Calculated properties

Crystal	Symmetry	System	Functional	Remark	Result
Si (silicon)	Fd-3m	cleavage through a sheet of As on Si sites in the (111) plane, 3.9 As per nm² or 1 per 2 primitive cells of the plane, neutral cell, cut between atomic planes 2.36 Å apart	PBEsol on rescaled r2SCAN geometries	not checked against measurements; may depend on the slab's thickness; less certain, as the guest may lift the face's reconstruction	change in relaxed ideal work of fracture per As atom (energy at the new surface minus that in the bulk, negative if embrittling) -1.39 eV; relaxed (W_sep − W_sep,pure)/W_sep,pure -30.6 %; relaxed work of separation W_sep (both surfaces combined) 1.972 J/m2
Ru (ruthenium)	P63/mmc	cleavage through a sheet of As on Ru sites in the (0001) plane, 3.95 As per nm² or 1 per 4 primitive cells of the plane, neutral cell, cut between atomic planes 2.13 Å apart	r2SCAN+rVV10 on r2SCAN geometries	the same calculation in r2SCAN missed its lab check; r2SCAN probably overstates the clean faces' magnetism	change in relaxed ideal work of fracture per As atom (energy at the new surface minus that in the bulk, negative if embrittling) -2.03 eV; relaxed (W_sep − W_sep,pure)/W_sep,pure -19.7 %